Task: estimate the DD-PBE0 on HSE06 geometries result for the Li-Al pair (Li_Zn–Al_Zn) in InGaZnO₄ (P2/m) (Ga and Zn ordered in rows, charge +1, spin 1/2, about C1 symmetry, nucleus: Zn with 4 O at 1.96 to 2.04 Å, 2.04 Å from the atom with the most spin) (remark: the isotropic part lacks core polarization).
Answer: isotropic hyperfine coupling constant of ⁶⁷Zn -13.3 MHz and b(⁶⁷Zn) (hyperfine convention A∥ = a + 2b) -0.71 MHz

Task: estimate the DD-PBE0 on HSE06 geometries result for S on O's site next to a vacancy of Zn in wurtzite ZnO (P63mc) (charge -1, spin 1/2, about Cs symmetry, nucleus: Zn with 3 O at 1.95 to 1.96 Å and 1 S at 2.30 Å, 2.3 Å from the atom with the most spin, mean of 2 alike) (remark: this charge is never the stable one; the isotropic part lacks core polarization).
Answer: isotropic hyperfine coupling constant of ⁶⁷Zn -7.45 MHz and b(⁶⁷Zn) (hyperfine convention A∥ = a + 2b) 2.24 MHz

Task: estimate the PBEsol on HSE06 geometries result for B on Ga's site next to Zn on Ga's site in wurtzite GaN (P63mc) (charge 0, spin 1/2, about C1 symmetry, nucleus: Zn with 4 N at 2.01 to 2.14 Å, part of the defect, 3.83 Å from the atom with the most spin) (remark: the isotropic part lacks core polarization).
Answer: isotropic hyperfine coupling constant of ⁶⁷Zn -2.17 MHz and b(⁶⁷Zn) (hyperfine convention A∥ = a + 2b) 0.56 MHz